{"compound": "beta-Si₃N₄", "space_group": "P6₃/m, no. 176", "system": "defect pair of substitutional O on the N site and substitutional C on the Si site, charge -2, spin 1/2, on the N site with 3 Si at a mean 1.74 Å, about C1 symmetry, nucleus: N with 1 C at 1.46 Å and 2 Si at 1.74 Å, 1.46 Å from the atom with the most spin", "method": "PBEsol on HSE06 geometries", "¹⁴N isotropic hyperfine coupling constant [MHz]": -3.73, "dipolar hyperfine coupling T of ¹⁴N (A∥ = A_iso + 2T) [MHz]": 3.91, "e²Qq/h (¹⁴N) [MHz]": -2.79, "net spin within the atom's Voronoi cell [electrons]": 0.086}
{"compound": "amorphous oxide with a metal composition of In:Ga:Zn = 2:1:2", "system": "Zn atom (neighbours O at 1.98, 2.01, 2.06 and 2.11 Å; nearest metal In at 2.97 Å; 2.02 Å from the defect) at an O vacancy (charge +1; the missing O was bonded to 2 Ga and 1 Zn; nearest metals Ga at 1.7 Å, Zn at 2.0 Å, Ga at 2.3 Å, Zn at 3.0 Å and In at 3.1 Å)", "method": "HSE06 on r²SCAN geometries", "remark": "a learned potential made the glass; it may ionize in a larger cell; this form is never the stable one in HSE06", "N_s↑ − N_s↓ in the atom's PAW sphere [electrons]": 0.007, "p-orbital spin population in the atom's PAW sphere [electrons]": 0.011, "spin-up minus spin-down d occupation in the atom's PAW sphere [electrons]": 0.009}